Simulation summary

## O25P6Si5 (R-3), C_O center, frac. coords [0.08, 0.87, 0.14], Wyckoff symbol 18f
r²SCAN with HSE06 band edges results
zero phonon line (hole capture at charge -1): 4.63 eV
relaxation energy (hole capture at charge -1): 2.82 eV
mean phonon energy (hole capture at charge -1): 53 meV
lower bound on the Huang Rhys factor (hole capture at charge -1): 53.7
classical barrier to nonradiative capture (hole capture at charge -1): 0.29 eV
emission peak if radiative (hole capture at charge -1): 1.81 eV

## As2Ca2Mg (Cmc2_1), Cr_Mg center
r²SCAN+rVV10 with HSE06 band edges results
zero phonon line (hole capture at charge -1): 0.96 eV
relaxation energy (hole capture at charge -1): 0.26 eV
mean phonon energy (hole capture at charge -1): 24 meV
lower bound on the Huang Rhys factor (hole capture at charge -1): 10.8
classical barrier to nonradiative capture (hole capture at charge -1): 0.47 eV
emission peak if radiative (hole capture at charge -1): 0.70 eV

## B2BaSe6 (Cmce), P_Se center, Wyckoff position 16g (0.21, 0.19, 0.59)
r²SCAN with HSE06 band edges results
zero phonon line (electron capture at charge 0): 1.57 eV
relaxation energy (electron capture at charge 0): 0.60 eV
mean phonon energy (electron capture at charge 0): 29 meV
classical barrier to nonradiative capture (electron capture at charge 0): 0.39 eV
emission peak if radiative (electron capture at charge 0): 0.96 eV
emission width at 300 K (electron capture at charge 0): 0.44 eV

## CaF5In (C2/c), Mg_In center
r²SCAN with HSE06 band edges results
remark: further charges may be stable
zero phonon line (electron capture at charge 0): 3.97 eV
relaxation energy (electron capture at charge 0): 2.51 eV
mean phonon energy (electron capture at charge 0): 52 meV
lower bound on the Huang Rhys factor (electron capture at charge 0): 48.6
classical barrier to nonradiative capture (electron capture at charge 0): 0.21 eV
emission peak if radiative (electron capture at charge 0): 1.46 eV